Crystal & Symmetry & System & Theory & Volume per atom [Å^3/atom] \\
\hline
Ga$_2$TeSe & R3m & - & PET-OMat-S+D3(BJ) (machine-learned potential) & 27.1 \\
Ti$_2$CrCN$_2$ & P$\bar{3}$m1 & -1.5% biaxial strain in the (11-20) plane & PET-OMat-S (machine-learned potential) & 9.3 \\